First-principles data

formula  case  method  Hirshfeld charge on the La atom [e]  Hirshfeld charge on each allyl ligand [e]
gaseous La(allyl)3  name: tris(allyl)lanthanum  ωB97X-D3(BJ)  0.65  -0.21